First-principles data

Q: What does r2SCAN give for the 28 In atoms in amorphous indium gallium zinc oxide with an atomic ratio of In:Ga:Zn = 2:2:1 (defect-free, melt-quenched sample 4) (remark: not checked against measurements; a learned potential made the glass)?
A: The initial-state σ(ΔE$_B$) of In 1s across atoms is 0.25 eV, the minimum initial-state In 1s binding energy shift relative to the mean is -0.66 eV and the most positive initial-state In 1s chemical shift from the average binding energy of these indium atoms is 0.49 eV.

Task: estimate the rev-vdW-DF2 result for the reaction CCHCHCHCHCC* + O* → CCHCHCCHCC* + OH* on the Ru(10$\bar{1}$5) surface (remark: this method missed its lab check; the barrier may be far too high, as the path may not begin at the reactant's lowest pose).
Answer: activation barrier from reactants adsorbed at infinite separation 1.59 eV

Task: estimate the r2SCAN-D4/SMD//B3LYP-D4 with 12 explicit outer waters result for the aqueous equilibrium [TeO(OH)5]⁻ + H2O2 ⇌ [TeO(HO2)(OH)4]⁻ + H2O (ligand, in any protonation state: peroxide) (remark: not checked against measurements, and ωB97M-V/SMD's mean absolute error on binding constants is 1.8 log units).
Answer: log10 equilibrium constant (25 °C) -0.3

Q: What does r2SCAN give for an O atom (bonded to 2 In and 2 Zn; 2.66 Å from the defect) at interstitial H (charge +1; as a hydroxyl; nearest metals Ga at 2.5 Å, Zn at 2.5 Å, Zn at 2.5 Å, Zn at 2.6 Å and Ga at 3.0 Å) in non-crystalline InGaZnO$_4$ (remark: not checked against measurements; a learned potential made the glass; without the cell's charged background, about 0.2 eV higher per unit of positive charge; with the core hole its sign may differ)?
A: The initial-state O 1s binding energy relative to the average for oxygen in the defect-free film is 0.42 eV and the defect-induced initial-state shift in the O 1s binding energy of the same atom is 0.20 eV.